{"compound": "ordered Sn₀.₅Ge₀.₅Se", "space_group": "Cmc2₁", "method": "DFT (r2SCAN)", "remark": "doubtful: it includes the strain energy of another functional's geometry", "enthalpy of formation [eV/atom]": -0.3}
{"compound": "Li2Al2P2IBr", "space_group": "P3m1", "system": "2 + 2 superlattice", "method": "MACE-MPA-0 (machine-learned potential)", "enthalpy of formation [eV/atom]": -0.3}
{"compound": "TaVCN", "space_group": "Pmn21", "system": "1 + 1 superlattice", "method": "DFT (PBE)", "D(E) averaged from about 0.4 eV below to about 0.4 eV above EF [states/eV per atom]": 0.605}
{"compound": "CdCl2", "system": "sheet", "method": "SCAN", "calculated direct gap Eg,dir [eV]": 4.552}
{"compound": "BP", "system": "two-dimensional crystal, bilayer, 180° twist, B above a hollow site", "method": "DFT-LDA", "binding energy per unit area between the two layers [J m-2]": 0.122}
{"compound": "BiSbSeTe₂", "system": "two-dimensional crystal, parallel-stacked bilayer, Te on top of Se", "method": "PBEsol+D3", "remark": "doubtful", "VBM depth below vacuum [eV]": 4.8}
{"compound": "PtS₂", "system": "two-dimensional crystal, double layer, interlayer rotation 180°, S over a subsurface S site", "method": "r2SCAN+D3(BJ)+SOC", "binding energy per unit area between the two layers [J m-2]": 0.376}
{"compound": "NbS₂", "system": "two-dimensional crystal, bilayer, 180° twist, S on top of S", "method": "DFT-LDA", "D(E) averaged from about 0.2 eV below to about 0.2 eV above EF [states/eV per atom]": 0.840, "binding energy per unit area between the two layers [J m-2]": 0.153}
{"compound": "ZrSnS3Te", "space_group": "P1", "system": "1 + 1 superlattice", "method": "DFT (r2SCAN)", "effective mass of electrons [m0]": 0.67}
{"compound": "BaSrTi₂O₆", "space_group": "P4/mmm", "system": "1/1 superlattice", "method": "DFT (r2SCAN)", "ρ_calc [g/cm³]": 5.609, "mean NN distance [Å]": 2.137, "lattice constant a [Å]": 5.591, "cell length c [Å]": 3.947, "mean separation ⟨d⟩ between barium and its 12 closest neighbors [Å]": 2.808, "mean separation ⟨d⟩ between strontium and its 12 closest neighbors [Å]": 2.779}
{"compound": "CdI2-type HfSe₂", "method": "DFT-LDA", "bulk modulus B [GPa]": 36}
{"compound": "SnS₂", "system": "two-dimensional crystal, parallel-stacked bilayer, S on top of Sn", "method": "DFT-LDA", "binding energy per unit area between the two layers [J m-2]": 0.187}